monoclinic ZrO2 (space group P21/c), C on O's site, charge +2, spin 1, on the O site with 3 Zr at a mean 2.09 Å, about C1 symmetry, nucleus: Zr with 6 O at 2.03 to 2.32 Å and 1 C at 2.44 Å, 2.44 Å from the atom with the most spin by HSE06 (remark: this charge is never the stable one; the ground state is unsure; the isotropic part is numerically unsure by about 3 MHz; the isotropic part lacks core polarization) => smallest-magnitude principal value of the ⁹¹Zr hyperfine tensor -20.9 MHz, intermediate-magnitude principal value of the ⁹¹Zr hyperfine tensor -21.3 MHz, largest-magnitude principal value of the ⁹¹Zr hyperfine tensor -37.4 MHz